Calculated properties

Q: What does r2SCAN give for Hf2PtV3 (R-3m)?
A: The magnetic moment is 0.00 μB per atom.

Task: estimate the r2SCAN result for Lu3Rh9Si2Sn3 (P-62m).
Answer: states at Fermi level with spin-orbit coupling 0.20 per eV per atom